Simulation summary

When an H atom (neighbours Zn at 1.65 Å (which has 3 O), In at 1.82 Å (4 O); nearest O at 2.72 and 2.91 Å) at an O vacancy holding one H (charge +1; as H on metal; the missing O was bonded to 1 In and 2 Zn; nearest metals Zn at 1.8 Å, In at 2.1 Å, Zn at 2.4 Å, Zn at 3.4 Å and Zn at 3.5 Å) in In-Zn-O in the amorphous phase (In:Zn at. ratio 1:1) is calculated with LAK on r²SCAN geometries (remark: such values missed their lab check, which had only other elements; a learned potential made the glass; the structure isn't a minimum in HSE06), the C_Q(²H) is 0.064 MHz and the electric field gradient asymmetry parameter is 0.53. When decomposition of adsorbed CHCC to adsorbed CH and adsorbed C2 on Si/Ti-terminated Ti5Si3(0001) is calculated with optB88-vdW//rev-vdW-DF2 (remark: the same calculation in rev-vdW-DF2 missed its lab check; the program warned about an electronic state), the activation energy from the adsorbed reactant is 1.38 eV. When the reaction Co(Me-amd)2(g) + 4 H2O2(g) → Co(s) + 4 CO2(g) + 4 HCN(g) + 11 H2(g) (Me-amd: N,N'-dimethylacetamidinate) is calculated with rev-vdW-DF2 (remark: this method missed its lab check, putting depositions too far uphill), the reaction energy from total electronic energies is -3.63 eV, the reaction free energy ΔG(T = 200 °C, p_i = 1 bar for each gas) is -14.49 eV, the reaction free energy ΔG(T = 300 °C, p_i = 1 bar for each gas) is -16.24 eV and the reaction free energy ΔG(T = 400 °C, p_i = 1 bar for each gas) is -18.01 eV. We ran PBEsol on r²SCAN geometries on Sb_i in amorphous Ti35Al15N50 (relaxed from the largest voids, site-averaged) (remark: not checked against measurements; a learned potential made the glass) and found that its solution energy with respect to elemental bulk Sb is 1.51 eV. When the reaction WF5* → WF4* + F* (further dissociation; following WF6 → WF5* + F*; the grafted W is bonded to one N of the surface) on bare TiN(100) surface (1.16 nm² surface cell) is calculated with rev-vdW-DF2//r²SCAN+rVV10 (remark: not checked against measurements; its electronic state is in doubt), the Δ_rE is 0.46 eV and the reaction energy for forming the product at the most favorable site found is 0.37 eV. We ran PBEsol on diffusion of the pair of substitutional Cu and a vacancy on Al sites along the Σ5 (210)[001] symmetric tilt grain boundary in L12 Al3Sc (remark: not checked against measurements) and found that its E_m along [001] is 0.67 eV, its E_m along [1-20] is 1.43 eV, its minimum migration barrier over directions, relative to the bulk value is -0.49 eV and its migration barrier in the easiest direction minus the bulk's, plus the segregation energy is -1.96 eV. When the reaction SiH2Cl* → SiH2* + Cl* (decomposition of an adsorbed fragment; the group's Cl moves to a surface Ge atom that is three or more bonds from its site, and its Si atom bonds to a surface Ge atom that is two bonds from its site) at the two atoms of one dimer (Ge-SiH2Cl and Ge-Cl) on otherwise clean Ge(001)-2×1 under −3.0% in-plane strain (2.41 nm² surface cell) is calculated with r²SCAN+rVV10 (remark: a state with two lone dangling bonds may have a lower, spin-polarized form; other bonds change too; the reference surface relaxed to a lower form), the bond distance of the new Cl-Ge bond in the product state is 2.20 angstrom and the bond distance of the new Si-Ge bond in the product state is 2.43 angstrom. When an O atom (bonded to 4 In; to 3 In without the defect; 2.74 Å from the defect) at interstitial H (charge -1; as H on metal; nearest metals In at 1.9 Å, In at 2.0 Å, In at 2.9 Å, In at 3.1 Å and In at 3.3 Å) in amorphous In-Zn oxide (In:Zn = 5:1) is calculated with r2SCAN (remark: not checked against measurements; a learned potential made the glass; usually not the lowest form at this charge; includes a lasting rearrangement of the glass; without the cell's charged background, about 0.2 eV higher per unit of positive charge; with the core hole its sign may differ), the O 1s binding energy shift in the initial-state approximation, relative to the O mean in the pristine film is -0.51 eV and the initial-state ΔBE(O 1s) vs. the same atom without the defect is 0.07 eV. When the reaction of HOCl with Si(GeH3)4 in water to give HCl and Si(GeH3)3(OGeH3) (undissociated solutes at 1 mol L⁻¹ in pure water, no explicit solvent molecules) is calculated with r²SCAN-D4/SMD//B3LYP-D4 (remark: checked against only a few measurements), the Δ_rG(25 °C) is -307.5 kJ/mol. When a freestanding rutile-type GeO2 (P42/mnm) nanosheet with (001) faces and a thickness of 10 cation layers (2×2 lateral supercell (A = 78 Å²), top and bottom surfaces each carrying 8 H2O) is calculated with LDA on r²SCAN+rVV10 geometries (remark: not checked against measurements), the energy relative to bulk rutile (P42/mnm) and isolated H2O at 0 K is -262.2 meV per cation. When the gas-phase ion-pair formation e⁻ + VCp(OH) → VCp⁺ + OH⁻ + e⁻ is calculated with r²SCAN-D4//ωB97X-D3(BJ) (remark: not checked against measurements), the thermochemical onset at 0 K is 9.47 eV. When [La(C6H4O2)2(H2O)5]⁻ dissolved in water (distorted capped square antiprismatic, singlet, ligand bound by 4 phenolic O; ligand, in any protonation state: catecholate) is calculated with B3LYP-D4/C-PCM with no outer waters, the O–H bond length for the most positively charged H is 0.969 angstrom, the zero-point energy (ZPE) is 764.2 kJ/mol and the lanthanum coordination number (CN) is 9. When a substitutional Hf impurity in Re (rhenium) (P6_3/mmc, #194) is calculated with r2SCAN, the q_Bader(Hf) is 1.53 e, the magnetic moment on the Hf atom is 0 Bohr magnetons, the relaxation volume ΔV_rel is 5.9 Å3 and the minimum Hf-Re distance is 2.81 angstrom. We ran PBEsol on HSE06 geometries on a Si atom occupying a La lattice site neighboring a Sr atom occupying a La lattice site in hexagonal lanthana (P-3m1, #164) (charge +1, spin 1/2, about C1 symmetry, nucleus: Sr with 6 O at 2.40 to 2.78 Å, part of the defect, 5.51 Å from the atom with the most spin) (remark: a lower, rearranged state exists; the isotropic part lacks core polarization) and found that its a_iso(⁸⁷Sr) is 0.30 MHz and its ⁸⁷Sr anisotropic hyperfine coupling b (A∥ = a + 2b) is -0.07 MHz. When an Al atom occupying a Si lattice site in ZrSiO4 (zirconium silicate) (I4_1/amd, #141) (charge 0, spin 1/2, about Cs symmetry, nucleus: Si with 4 O at 1.62 to 1.64 Å, 3.98 Å from the atom with the most spin) is calculated with DD-PBE0 on HSE06 geometries (remark: a lower, rearranged state exists), the net spin within the atom's Voronoi cell is 0.000 electrons. We ran HSE06 on a Li atom occupying an Al lattice site neighboring a Ti atom occupying an Al lattice site in wurtzite aluminum nitride (P6_3mc, #186) (charge +1, spin 1, about C1 symmetry, nucleus: Al with 4 N at 1.87 to 1.90 Å, 3.18 Å from the atom with the most spin) (remark: the ground state is unsure; the isotropic part lacks core polarization) and found that its aluminum-27 A-tensor principal value closest to zero is -12.4 MHz, its aluminum-27 A-tensor principal value ranked second by magnitude is -13.9 MHz and its ²⁷Al principal hyperfine constant A_ii (largest in magnitude) is -14.2 MHz. When the second transition state in the aqueous cleavage of the Si-H bond of Si(SiH3)3-H (a cluster model of silicon) by OH⁻ (4 further explicit waters, etchant at 1 mol/L, associative path; at this point: Si-H breaks and H transfer) is calculated with B3LYP-D4/C-PCM, the Si-H bond distance (bond to the leaving group) is 2.136 angstrom and the magnitude of the imaginary frequency ν‡ is 506 1/cm. When a single Ta atom adsorbed on the Al(111) surface at a biaxial tensile strain of 1.5% is calculated with transition-state theory on r²SCAN+rVV10 (remark: not checked against measurements; the adatom is metastable, as it's lower once it enters or rearranges the surface), the hopping rate per path in the easiest direction at 25 °C is 3.2e+08 s⁻¹, the hopping rate per path in the easiest direction at 100 °C is 1.9e+09 s⁻¹, the hopping rate per path in the easiest direction at 250 °C is 1.4e+10 s⁻¹ and the hopping rate per path in the easiest direction at 400 °C is 4.4e+10 s⁻¹. We ran HSE06 on r²SCAN geometries on a Zn atom (bonded to 5 O at 1.91 to 2.27 Å) in Ga-Zn-O in the amorphous phase (Ga:Zn at. ratio 1:5) (defect-free, melt-quenched sample 5) (remark: such values missed their lab check; a learned potential made the glass) and found that its ⁶⁷Zn NQCC (C_Q) is -28.9 MHz. We ran rev-vdW-DF2 on the band of the rock of CH3 bonded to O (4 modes per cell) at the reacting site after the step N-H* + Si(nPr)(OMe)3 → N-Si(nPr)(OMe)2* + MeOH on (0001)-oriented β-Si3N4 with 6.0 NH2 and 6.0 NH surface species per nm² (cell area 1.5 nm²) (remark: not checked against measurements; the product may have lower forms) and found that its surface-normal component of the infrared intensity per cell is 8.1 km/mol. When a Cd atom occupying an In lattice site in In3AlAs4 (P-43m, #215) (atomically ordered alloy) is calculated with r²SCAN+rVV10, the Bader charge of the Cd atom in charge state 0 is 0.54 e and the Bader charge of the Cd atom in charge state -1 is 0.54 e. We ran r²SCAN on r²SCAN+rVV10 geometries on an F atom (in F6Mo; bonded to Mo, and to Ga of the surface; one of 2 alike) of reacted MoF6 (turned into F6MoO (with O from the slab, on Ga)) on GaN(0001) surface with 3/4 of the topmost Ga atoms terminated by OH and the remaining 1/4 by H2O (areal coverage of 0.95 per square nanometer) (remark: the slab has an unscreened polarization field; the surface is metastable, as it has a lower form; other products may be lower) and found that its ground-state Bader charge of F is -0.75 e, its atoms-in-molecules (AIM) charge on F with the core vacancy present and its charge counted is -0.05 e and its number of electrons gained by the adsorbate on core-hole formation from Bader analysis, which overestimates the charge transfer is 0.19. When interstitial Au in 2H-molybdenum diselenide (atoms exchanged with reservoirs of the pure elements) is calculated with HSE06 (remark: a lower state may be missing; not checked against measurements), the formation energy for E_F in the middle of the band gap is 2.53 eV, the stable charge state q at midgap E_F is 1 e, the energy of formation for net charge +1 with the electron chemical potential at the VBM is 1.83 eV and the energy of formation for net charge -1 with the electron chemical potential at the VBM is 4.15 eV. We ran optB88-vdW//rev-vdW-DF2 on SiCl4 on the Si-terminated CoSi2(111) surface bearing 3.4 acetylacetonate ligands per nm² (1.49 nm² cell, acac: acetylacetonate) (remark: the same calculation in rev-vdW-DF2 missed its lab check on clean surfaces; the surface itself rearranges; the layer rearranges into a lower form than its reference; the layer has a lower arrangement that the search missed; the clean surface's cell may differ in width) and found that its adsorption energy penalty vs. the clean surface (positive = weaker binding) is 0.01 eV.